Relaxed structures from a DFT study of P on S's site in Ge4Se3S (P-1)

They can include metastable forms and reference structures, such as a clean host or a free molecule. Learned potentials proposed many of the starting structures, and made any amorphous part.

A periodic cell (Ge72PS17Se54, charge +1), relaxed in r2SCAN+rVV10:
144
Lattice="7.2487 8.5952 -10.8559 7.1351 8.7137 10.8612 10.3895 -8.62 10.8881" pbc="T T T"
S 5.597 6.315 -7.006
Se 7.838 9.288 -6.968
Ge 8.032 6.75 -6.732
Ge 7.6 4.633 -4.08
Ge 10.116 7.549 -4.114
Se 4.227 4.889 -3.943
Se 10.14 5.002 -3.834
S 12.495 7.933 -3.785
Se 10.602 2.143 -1.63
Se 4.707 2.167 -1.649
Se 7.169 5.007 -1.586
Se 13.071 5.024 -1.62
Se 9.6 7.896 -1.643
Se 11.927 10.818 -1.637
Ge 2.185 1.821 -1.44
Ge 8.069 1.842 -1.418
Ge 13.953 1.81 -1.432
Ge 4.635 4.713 -1.384
Ge 12.961 7.556 -1.402
Ge 9.428 10.432 -1.355
Ge 11.776 13.353 -1.445
Ge 10.552 4.673 -1.324
Ge 7.128 7.501 -1.206
Ge 6.052 1.06 1.343
Ge 11.925 1.052 1.316
Ge 17.843 1.013 1.405
Ge 8.516 3.9 1.439
Ge 14.395 3.906 1.432
Ge 10.893 6.811 1.354
Ge 16.772 6.813 1.356
Ge 13.316 9.673 1.437
Ge 15.672 12.577 1.364
Se 3.54 0.694 1.633
Se 9.418 0.685 1.625
Se 5.983 3.591 1.644
Se 11.868 3.582 1.64
Se 8.383 6.443 1.643
Se 14.261 6.448 1.625
Se 10.792 9.342 1.644
Se 13.157 12.223 1.643
Se 15.564 15.117 1.645
Se 15.312 0.668 1.654
Se 17.757 3.548 1.661
Se 16.667 9.346 1.658
S 4.138 -2.212 3.804
S 9.98 -2.231 3.795
Se 6.468 0.714 3.848
Se 12.335 0.705 3.831
S 8.951 3.548 3.807
S 3.061 3.568 3.791
S 14.824 3.556 3.809
Se 17.174 6.464 3.849
S 7.862 9.314 3.798
S 13.754 9.312 3.809
Se 10.198 12.23 3.825
Se 5.403 6.487 3.874
Se 11.294 6.475 3.858
Se 16.068 12.255 3.867
Ge 6.528 -1.831 4.128
Ge 12.361 -1.839 4.1
Ge 8.997 1.129 4.122
Ge 14.847 1.146 4.129
Ge 3.126 1.151 4.136
Ge 5.451 3.933 4.134
Ge 11.339 3.928 4.132
Ge 7.925 6.901 4.142
Ge 13.823 6.892 4.129
Ge 10.244 9.678 4.13
Ge 16.138 9.696 4.148
Ge 12.724 12.53 4.142
Ge 17.225 3.915 4.151
Ge 14.732 -1.406 5.901
Ge 12.087 -4.076 6.674
Ge 6.214 -4.013 6.725
Ge 8.69 -1.049 6.7
Ge 5.131 1.759 6.73
Ge 11.018 1.806 6.705
Ge 7.59 4.737 6.73
Ge 13.467 4.772 6.724
Ge 9.919 7.541 6.735
Ge 15.795 7.586 6.732
Ge 12.388 10.517 6.72
Ge 18.267 10.505 6.736
Ge 16.701 1.841 6.842
Ge 19.322 4.687 6.761
S 11.111 -0.649 6.943
Se 8.749 -3.593 6.988
Se 7.65 2.185 7.007
Se 13.542 2.218 7.016
Se 6.559 7.957 7.01
Se 12.446 7.963 7.013
Se 18.327 7.963 7.013
Se 19.31 2.13 7.056
S 9.977 5.118 7.062
S 21.719 5.078 7.083
S 15.848 5.181 7.069
S 14.77 10.931 7.065
S 20.655 10.878 7.059
P 16.371 -0.551 7.524
Se 14.482 -0.582 8.96
Se 9.229 -6.443 9.232
Se 11.692 -3.523 9.174
Ge 11.737 -1.019 9.187
Se 8.254 -0.698 9.206
Se 10.576 2.21 9.208
Se 7.057 5.084 9.216
Se 12.941 5.091 9.218
Se 18.807 5.102 9.241
Se 9.475 7.995 9.232
Se 15.349 8.028 9.228
Se 21.246 7.98 9.237
Se 16.405 2.387 9.3
Ge 10.416 4.755 9.429
Ge 9.149 -3.901 9.491
Ge 8.087 1.84 9.505
Ge 13.966 1.873 9.523
Ge 16.268 4.906 9.45
Ge 6.966 7.618 9.505
Ge 12.846 7.634 9.517
Ge 18.739 7.631 9.517
Ge 14.274 3.999 12.207
Ge 20.173 3.961 12.204
Ge 13.032 -4.706 12.303
Ge 15.419 -1.809 12.255
Ge 11.948 1.075 12.302
Ge 17.832 1.061 12.311
Ge 10.846 6.871 12.288
Ge 16.696 6.857 12.281
Ge 22.568 6.869 12.304
Se 12.896 -2.154 12.452
Se 15.307 0.726 12.505
Se 11.773 3.623 12.492
Se 17.67 3.608 12.503
Se 14.175 6.529 12.497
Se 20.079 6.509 12.493
S 12.385 0.709 14.668
Se 14.695 3.636 14.705
Ge 12.457 -1.713 14.958
Ge 14.77 1.087 14.991
Ge 11.349 4.076 14.987
Ge 17.212 4.057 14.988
Ge 14.419 -1.095 17.6
Ge 16.874 1.882 17.606
S 19.262 2.247 17.931

A periodic cell (Ge32PS7Se24, charge +1), relaxed in HSE06:
64
Lattice="-11.7588 0.0165 -0.0215 3.5389 -2.9523 -10.8487 -3.7098 -11.5476 0.0072" pbc="T T T"
Ge -11.773 -13.436 -9.485
Ge -5.927 -13.402 -9.542
Ge -6.925 -7.682 -9.481
Ge -1.052 -7.667 -9.487
Ge -9.325 -10.571 -9.432
Ge -3.451 -10.561 -9.426
Ge -4.55 -4.765 -9.448
Ge 1.33 -4.766 -9.388
Se -8.42 -13.778 -9.212
Se -2.522 -13.809 -9.173
Se -5.979 -10.878 -9.21
Se -0.08 -10.93 -9.178
Se -9.434 -8.021 -9.24
Se -3.55 -8.021 -9.198
Se -7.061 -5.141 -9.24
Se -1.167 -5.127 -9.213
S -8.891 -10.912 -7.062
S -3.013 -10.901 -7.055
S -4.128 -5.128 -7.064
Se -6.543 -7.973 -6.986
Se -0.632 -8.005 -7.006
S -9.889 -5.211 -6.996
Se -7.648 -2.241 -6.992
Se -1.785 -2.191 -7.039
Ge -7.465 -4.774 -6.762
Ge -1.751 -4.72 -6.753
Ge -8.837 -13.317 -6.713
Ge -2.989 -13.29 -6.695
Ge -0.625 -10.551 -6.693
Ge -6.507 -10.53 -6.721
Ge -9.864 -7.679 -6.734
Ge -4.04 -7.527 -6.691
Ge -11.127 -4.303 -4.886
Ge -6.828 -12.646 -4.177
Ge -2.049 -6.918 -4.154
Ge -5.406 -3.985 -4.167
Ge -12.857 -12.617 -4.054
Ge -10.276 -9.772 -4.111
Ge -4.404 -9.71 -4.099
Ge -7.915 -6.925 -4.109
Se -11.265 -6.639 -3.91
S -3.028 -3.549 -3.939
Se -10.284 -12.339 -3.801
Se -4.318 -12.255 -3.826
S -7.886 -9.326 -3.792
S -2.03 -9.287 -3.76
Se -5.377 -6.528 -3.847
P -9.401 -3.448 -3.37
Se -11.258 -3.521 -1.986
Se -2.504 -6.349 -1.652
Se -3.574 -0.658 -1.678
Se -4.914 -9.366 -1.614
Se -10.798 -9.332 -1.628
Se -8.306 -6.506 -1.588
Ge -2.789 -3.874 -1.606
Se -5.701 -3.628 -1.628
Se -9.489 -0.502 -1.599
Ge -7.44 -9.685 -1.423
Ge -13.335 -9.547 -1.41
Ge -10.836 -6.789 -1.364
Ge -0.13 -1.139 -1.359
Ge -4.995 -6.839 -1.333
Ge -6.029 -1.087 -1.342
Ge -8.279 -4.031 -1.194

A periodic cell (Ge32PS7Se24, net moment 1 μB), relaxed in HSE06:
64
Lattice="-11.7588 0.0165 -0.0215 3.5389 -2.9523 -10.8487 -3.7098 -11.5476 0.0072" pbc="T T T"
Ge -6.973 -7.57 -9.558
Ge -11.767 -13.429 -9.543
Ge -5.89 -13.436 -9.5
Ge -9.329 -10.534 -9.461
Ge -1.091 -7.669 -9.501
Ge -4.591 -4.793 -9.456
Ge -3.441 -10.575 -9.405
Ge 1.36 -4.806 -9.405
Se -9.47 -7.997 -9.255
Se -8.39 -13.799 -9.231
Se -2.501 -13.815 -9.206
Se -5.96 -10.91 -9.202
Se -0.087 -10.907 -9.227
Se -3.581 -8.049 -9.191
Se -7.07 -5.095 -9.162
Se -1.163 -5.14 -9.215
S -8.88 -10.891 -7.091
Se -6.556 -7.962 -7.054
S -4.088 -5.143 -7.091
S -2.989 -10.951 -7.042
Se -0.663 -8.013 -7.002
S -10.032 -5.132 -7.037
Se -1.752 -2.224 -7.011
Se -7.641 -2.142 -7.03
Ge -2.943 -13.352 -6.706
Ge -8.823 -13.299 -6.735
Ge -12.365 -10.548 -6.742
Ge -6.503 -10.488 -6.727
Ge -9.91 -7.552 -6.747
Ge -4.048 -7.534 -6.713
Ge -1.706 -4.767 -6.727
Ge -7.717 -4.633 -6.456
Ge -8.928 -1.238 -4.254
Ge -11.222 -4.019 -4.245
Ge -4.348 -9.759 -4.119
Ge -10.222 -9.733 -4.148
Ge -2.016 -6.962 -4.131
Ge -7.935 -6.886 -4.084
Ge -5.491 -3.912 -4.053
Ge -3.111 -1.14 -4.114
P -8.818 -3.665 -4.011
Se -10.145 -12.283 -3.866
Se -11.253 -6.547 -3.871
Se -4.302 -12.286 -3.815
S -1.97 -9.361 -3.786
S -7.855 -9.319 -3.804
Se -5.423 -6.457 -3.821
S -3.09 -3.544 -3.793
Se -10.756 -9.375 -1.651
Se -11.801 -3.616 -1.736
Se -9.388 -0.732 -1.725
Se -4.891 -9.354 -1.637
Se -8.343 -6.459 -1.593
Se -2.464 -6.458 -1.64
Ge -8.498 -3.92 -1.635
Se -5.975 -3.57 -1.574
Se -3.562 -0.661 -1.614
Ge -13.269 -9.752 -1.45
Ge -7.411 -9.675 -1.44
Ge -10.845 -6.838 -1.358
Ge -2.566 -3.917 -1.449
Ge -6.063 -1.036 -1.355
Ge -4.958 -6.833 -1.324
Ge -0.098 -1.132 -1.316

A periodic cell (Ge32PS7Se24, charge -1), relaxed in HSE06:
64
Lattice="-11.7588 0.0165 -0.0215 3.5389 -2.9523 -10.8487 -3.7098 -11.5476 0.0072" pbc="T T T"
Ge -6.981 -7.546 -9.608
Ge -11.731 -13.464 -9.504
Ge -5.897 -13.448 -9.522
Ge -9.315 -10.509 -9.458
Ge -1.058 -7.696 -9.512
Ge -4.612 -4.795 -9.512
Ge -3.417 -10.593 -9.428
Ge 1.424 -4.834 -9.356
Se -1.116 -5.173 -9.255
Se -8.394 -13.794 -9.221
Se -2.469 -13.841 -9.215
Se -5.936 -10.926 -9.225
Se -0.063 -10.925 -9.231
Se -3.558 -8.069 -9.229
Se -9.478 -7.977 -9.227
Se -7.061 -5.097 -9.204
S -2.969 -10.966 -7.065
S -8.851 -10.885 -7.094
Se -6.528 -7.964 -7.09
S -4.059 -5.173 -7.138
Se -0.663 -8.015 -7.011
S -10.077 -5.113 -6.985
Se -1.725 -2.253 -7.043
Se -7.638 -2.089 -6.987
Ge -6.47 -10.472 -6.756
Ge -4.028 -7.549 -6.757
Ge -1.685 -4.807 -6.774
Ge -2.925 -13.37 -6.731
Ge -8.822 -13.288 -6.725
Ge -12.346 -10.559 -6.746
Ge -9.917 -7.519 -6.714
Ge -7.839 -4.51 -6.068
Ge -2.019 -6.968 -4.155
Ge 0.429 -4.008 -4.219
Ge -8.989 -1.153 -4.241
Ge -4.342 -9.785 -4.135
Ge -10.234 -9.738 -4.147
Ge -7.918 -6.912 -4.096
Ge -5.47 -3.942 -4.073
Ge -3.098 -1.145 -4.148
P -8.941 -3.575 -3.967
Se -10.165 -12.269 -3.862
Se -11.271 -6.54 -3.861
Se -4.295 -12.306 -3.787
S -1.972 -9.36 -3.775
S -7.856 -9.321 -3.814
Se -5.412 -6.482 -3.819
S -3.098 -3.552 -3.798
Se -10.757 -9.373 -1.659
Se -4.884 -9.363 -1.658
Se -2.473 -6.453 -1.657
Se -11.834 -3.624 -1.722
Se -9.396 -0.708 -1.713
Se -3.557 -0.665 -1.66
Se -8.348 -6.456 -1.636
Ge -8.506 -3.914 -1.591
Se -5.985 -3.571 -1.628
Ge -13.274 -9.735 -1.438
Ge -7.401 -9.689 -1.445
Ge -10.849 -6.838 -1.352
Ge -2.593 -3.923 -1.438
Ge -6.059 -1.034 -1.357
Ge -4.956 -6.845 -1.322
Ge -0.095 -1.146 -1.255

A periodic cell (Ge32PS7Se24, net moment 1 μB), relaxed in HSE06:
64
Lattice="-11.7588 0.0165 -0.0215 3.5389 -2.9523 -10.8487 -3.7098 -11.5476 0.0072" pbc="T T T"
Ge -6.986 -7.549 -9.603
Ge -11.767 -13.446 -9.508
Ge -5.901 -13.439 -9.511
Ge -9.342 -10.509 -9.465
Ge -1.076 -7.687 -9.495
Ge -4.612 -4.788 -9.504
Ge -3.434 -10.585 -9.413
Ge 1.39 -4.816 -9.344
Se -8.401 -13.791 -9.246
Se -2.504 -13.819 -9.205
Se -5.954 -10.917 -9.228
Se -0.096 -10.91 -9.217
Se -3.574 -8.057 -9.219
Se -9.487 -7.97 -9.249
Se -1.143 -5.158 -9.229
Se -7.068 -5.094 -9.233
S -8.87 -10.88 -7.102
Se -6.551 -7.951 -7.087
S -4.089 -5.151 -7.133
S -3 -10.951 -7.05
Se -0.676 -8.015 -6.995
S -10.09 -5.113 -6.975
Se -1.758 -2.233 -7.024
Se -7.654 -2.092 -6.995
Ge -6.49 -10.471 -6.753
Ge -2.954 -13.355 -6.716
Ge -8.833 -13.288 -6.746
Ge -0.617 -10.568 -6.712
Ge -9.926 -7.528 -6.732
Ge -4.049 -7.535 -6.744
Ge -1.715 -4.787 -6.747
Ge -7.852 -4.512 -6.128
Ge -10.223 -9.724 -4.163
Ge 0.446 -4 -4.188
Ge -8.971 -1.154 -4.215
Ge -3.056 -1.166 -4.161
Ge -4.324 -9.798 -4.131
Ge -2.023 -6.965 -4.127
Ge -7.899 -6.921 -4.124
Ge -5.44 -3.952 -4.095
P -8.914 -3.585 -4.007
Se -10.164 -12.265 -3.882
Se -11.269 -6.525 -3.87
Se -4.27 -12.315 -3.76
S -1.954 -9.364 -3.773
S -7.843 -9.328 -3.823
Se -5.394 -6.494 -3.824
S -3.064 -3.576 -3.795
Se -10.737 -9.361 -1.67
Se -8.334 -6.455 -1.651
Se -11.803 -3.639 -1.694
Se -9.364 -0.724 -1.696
Se -3.557 -0.671 -1.662
Se -4.882 -9.371 -1.646
Se -2.465 -6.474 -1.622
Ge -8.48 -3.921 -1.626
Se -5.963 -3.567 -1.636
Ge -7.397 -9.698 -1.456
Ge -13.249 -9.732 -1.434
Ge -10.833 -6.823 -1.36
Ge -2.573 -3.938 -1.43
Ge -6.052 -1.034 -1.38
Ge -4.956 -6.858 -1.319
Ge -0.057 -1.167 -1.19

A periodic cell (Ge32PS7Se24, charge +1), relaxed in DD-RSH-CAM:
64
Lattice="-11.7588 0.0165 -0.0215 3.5389 -2.9523 -10.8487 -3.7098 -11.5476 0.0072" pbc="T T T"
Ge -5.929 -13.402 -9.554
Ge -11.775 -13.436 -9.494
Ge -6.925 -7.686 -9.491
Ge -1.052 -7.667 -9.497
Ge -4.548 -4.768 -9.454
Ge -9.322 -10.575 -9.437
Ge -3.448 -10.562 -9.432
Ge 1.333 -4.77 -9.399
Se -8.425 -13.779 -9.211
Se -2.525 -13.81 -9.169
Se -5.98 -10.877 -9.21
Se -0.08 -10.928 -9.177
Se -9.436 -8.022 -9.241
Se -3.553 -8.019 -9.196
Se -7.062 -5.142 -9.245
Se -1.168 -5.125 -9.213
S -8.893 -10.911 -7.057
S -3.013 -10.897 -7.053
S -4.131 -5.125 -7.059
Se -6.547 -7.971 -6.984
Se -0.634 -8.001 -7.007
S -9.888 -5.214 -6.999
Se -7.654 -2.241 -6.99
Se -1.789 -2.187 -7.04
Ge -7.463 -4.778 -6.756
Ge -8.839 -13.316 -6.702
Ge -2.99 -13.287 -6.682
Ge -6.508 -10.53 -6.711
Ge -0.625 -10.549 -6.682
Ge -9.862 -7.681 -6.724
Ge -4.042 -7.524 -6.678
Ge -1.753 -4.719 -6.744
Ge 0.631 -4.32 -4.879
Ge -6.829 -12.649 -4.19
Ge -2.05 -6.918 -4.161
Ge -5.404 -3.983 -4.176
Ge -12.861 -12.619 -4.065
Ge -10.275 -9.772 -4.12
Ge -4.403 -9.711 -4.106
Ge -7.914 -6.925 -4.119
Se -11.265 -6.64 -3.908
S -3.025 -3.55 -3.942
Se -10.284 -12.342 -3.802
Se -4.316 -12.259 -3.826
S -7.885 -9.328 -3.797
S -2.029 -9.288 -3.764
Se -5.373 -6.53 -3.846
P -9.399 -3.453 -3.373
Se -11.262 -3.528 -1.993
Se -3.573 -0.657 -1.68
Se -4.912 -9.367 -1.612
Se -10.797 -9.332 -1.627
Se -8.303 -6.506 -1.588
Se -2.497 -6.346 -1.649
Ge -2.782 -3.864 -1.6
Se -5.695 -3.628 -1.625
Se -9.489 -0.503 -1.6
Ge -7.443 -9.681 -1.42
Ge -13.339 -9.545 -1.406
Ge -10.835 -6.785 -1.351
Ge -4.99 -6.836 -1.322
Ge -6.03 -1.085 -1.332
Ge -0.133 -1.144 -1.349
Ge -8.277 -4.028 -1.185

A periodic cell (Ge32PS7Se24, net moment 1 μB), relaxed in DD-RSH-CAM:
64
Lattice="-11.7588 0.0165 -0.0215 3.5389 -2.9523 -10.8487 -3.7098 -11.5476 0.0072" pbc="T T T"
Ge -11.768 -13.431 -9.554
Ge -6.976 -7.572 -9.57
Ge -5.891 -13.438 -9.508
Ge -9.328 -10.537 -9.464
Ge -1.093 -7.671 -9.509
Ge -4.589 -4.795 -9.46
Ge -3.438 -10.579 -9.407
Ge 1.363 -4.81 -9.408
Se -9.476 -7.998 -9.256
Se -8.394 -13.798 -9.231
Se -2.504 -13.816 -9.209
Se -5.961 -10.91 -9.204
Se -0.09 -10.905 -9.233
Se -3.586 -8.049 -9.191
Se -7.073 -5.093 -9.168
Se -1.165 -5.139 -9.219
S -8.882 -10.889 -7.086
Se -6.56 -7.958 -7.053
S -4.089 -5.141 -7.087
S -2.99 -10.95 -7.037
Se -0.668 -8.011 -7
S -10.034 -5.131 -7.033
Se -1.756 -2.221 -7.009
Se -7.644 -2.138 -7.031
Ge -2.943 -13.351 -6.696
Ge -8.824 -13.297 -6.723
Ge -12.365 -10.549 -6.734
Ge -6.504 -10.487 -6.718
Ge -9.911 -7.55 -6.737
Ge -4.05 -7.532 -6.702
Ge -1.706 -4.768 -6.719
Ge -7.718 -4.632 -6.441
Ge -11.225 -4.019 -4.254
Ge -8.927 -1.237 -4.265
Ge -10.222 -9.732 -4.156
Ge -4.347 -9.761 -4.129
Ge -2.016 -6.963 -4.142
Ge -7.935 -6.885 -4.091
Ge -5.492 -3.912 -4.06
Ge -3.11 -1.141 -4.125
P -8.815 -3.669 -4.014
Se -10.139 -12.283 -3.867
Se -11.251 -6.552 -3.872
Se -4.298 -12.291 -3.816
S -1.969 -9.362 -3.791
S -7.853 -9.32 -3.811
Se -5.418 -6.46 -3.823
S -3.09 -3.546 -3.799
Se -11.8 -3.618 -1.733
Se -9.384 -0.73 -1.723
Se -10.753 -9.377 -1.648
Se -4.889 -9.355 -1.635
Se -8.338 -6.462 -1.59
Se -2.461 -6.457 -1.64
Ge -8.5 -3.918 -1.624
Se -5.97 -3.571 -1.571
Se -3.557 -0.661 -1.615
Ge -13.271 -9.748 -1.447
Ge -7.413 -9.672 -1.439
Ge -2.569 -3.914 -1.447
Ge -10.844 -6.837 -1.348
Ge -4.957 -6.831 -1.314
Ge -0.096 -1.132 -1.303
Ge -6.061 -1.034 -1.346

A periodic cell (Ge32PS7Se24, charge -1), relaxed in DD-RSH-CAM:
64
Lattice="-11.7588 0.0165 -0.0215 3.5389 -2.9523 -10.8487 -3.7098 -11.5476 0.0072" pbc="T T T"
Ge -6.981 -7.546 -9.618
Ge -11.73 -13.464 -9.515
Ge -5.896 -13.447 -9.532
Ge -9.314 -10.514 -9.462
Ge -1.057 -7.694 -9.52
Ge -4.609 -4.798 -9.516
Ge -3.415 -10.596 -9.431
Ge 1.425 -4.837 -9.358
Se -1.119 -5.168 -9.26
Se -8.396 -13.794 -9.221
Se -2.47 -13.84 -9.215
Se -5.938 -10.923 -9.228
Se -0.066 -10.922 -9.236
Se -3.559 -8.068 -9.228
Se -9.479 -7.978 -9.228
Se -7.064 -5.092 -9.213
S -2.97 -10.963 -7.06
S -8.851 -10.882 -7.089
Se -6.533 -7.966 -7.09
S -4.056 -5.171 -7.136
Se -0.67 -8.016 -7.008
S -10.078 -5.112 -6.979
Se -1.731 -2.252 -7.042
Se -7.643 -2.088 -6.987
Ge -1.681 -4.808 -6.765
Ge -2.927 -13.367 -6.721
Ge -8.824 -13.286 -6.715
Ge -12.345 -10.562 -6.738
Ge -6.47 -10.476 -6.747
Ge -9.92 -7.517 -6.705
Ge -4.031 -7.547 -6.747
Ge -7.836 -4.513 -6.065
Ge -8.987 -1.149 -4.251
Ge -10.234 -9.735 -4.156
Ge -2.019 -6.969 -4.165
Ge 0.422 -4.007 -4.227
Ge -3.096 -1.148 -4.159
Ge -4.341 -9.784 -4.144
Ge -7.916 -6.913 -4.106
Ge -5.473 -3.942 -4.08
P -8.942 -3.576 -3.969
Se -10.159 -12.269 -3.864
Se -11.267 -6.54 -3.863
Se -4.29 -12.307 -3.789
S -1.97 -9.361 -3.779
S -7.854 -9.322 -3.82
Se -5.406 -6.483 -3.82
S -3.098 -3.555 -3.803
Se -10.755 -9.377 -1.656
Se -4.883 -9.368 -1.655
Se -2.471 -6.452 -1.657
Se -11.831 -3.627 -1.719
Se -9.394 -0.708 -1.712
Se -3.555 -0.666 -1.66
Se -8.345 -6.458 -1.633
Ge -8.504 -3.914 -1.581
Se -5.981 -3.574 -1.623
Ge -13.276 -9.731 -1.434
Ge -7.404 -9.686 -1.441
Ge -2.595 -3.919 -1.433
Ge -10.849 -6.839 -1.342
Ge -4.956 -6.846 -1.311
Ge -6.06 -1.035 -1.346
Ge -0.095 -1.145 -1.244

A periodic cell (Ge32PS7Se24, net moment 1 μB), relaxed in DD-RSH-CAM:
64
Lattice="-11.7588 0.0165 -0.0215 3.5389 -2.9523 -10.8487 -3.7098 -11.5476 0.0072" pbc="T T T"
Ge -6.995 -7.549 -9.617
Ge -11.77 -13.444 -9.518
Ge -5.904 -13.438 -9.521
Ge -9.343 -10.515 -9.47
Ge -1.073 -7.688 -9.499
Ge -4.611 -4.792 -9.509
Ge -3.429 -10.591 -9.414
Ge 1.396 -4.824 -9.345
Se -8.408 -13.793 -9.248
Se -2.509 -13.825 -9.211
Se -5.953 -10.913 -9.232
Se -0.1 -10.905 -9.225
Se -3.574 -8.061 -9.218
Se -9.496 -7.973 -9.249
Se -1.141 -5.156 -9.236
Se -7.076 -5.086 -9.242
S -8.871 -10.873 -7.096
Se -6.556 -7.952 -7.091
S -4.091 -5.144 -7.128
S -3.002 -10.943 -7.041
Se -0.684 -8.016 -6.99
S -10.094 -5.102 -6.97
Se -1.762 -2.237 -7.024
Se -7.659 -2.092 -6.997
Ge -8.835 -13.281 -6.739
Ge -2.956 -13.35 -6.71
Ge -12.375 -10.558 -6.724
Ge -6.488 -10.475 -6.744
Ge -9.931 -7.52 -6.722
Ge -4.051 -7.53 -6.737
Ge -1.713 -4.792 -6.738
Ge -7.842 -4.521 -6.13
Ge -10.223 -9.716 -4.175
Ge 0.441 -3.991 -4.199
Ge -8.975 -1.157 -4.217
Ge -3.052 -1.176 -4.17
Ge -4.322 -9.798 -4.146
Ge -2.018 -6.978 -4.137
Ge -7.895 -6.925 -4.125
Ge -5.444 -3.941 -4.097
P -8.913 -3.593 -3.995
Se -10.16 -12.258 -3.884
Se -11.262 -6.52 -3.871
Se -4.263 -12.315 -3.756
S -1.95 -9.38 -3.78
S -7.84 -9.338 -3.834
Se -5.388 -6.484 -3.826
S -3.063 -3.588 -3.803
Se -10.731 -9.373 -1.664
Se -11.808 -3.651 -1.691
Se -9.355 -0.712 -1.689
Se -3.552 -0.661 -1.669
Se -4.878 -9.382 -1.647
Se -2.461 -6.466 -1.626
Se -8.329 -6.446 -1.647
Ge -8.486 -3.908 -1.605
Se -5.964 -3.574 -1.626
Ge -7.397 -9.687 -1.458
Ge -13.251 -9.721 -1.429
Ge -10.831 -6.829 -1.352
Ge -2.58 -3.928 -1.427
Ge -6.049 -1.036 -1.375
Ge -4.952 -6.865 -1.313
Ge -0.048 -1.177 -1.169
